We ran rSCAN on As2 Cs1 Ge2 K1 [P3m1] and found that its mean atomic volume is 29 Å³ per atom.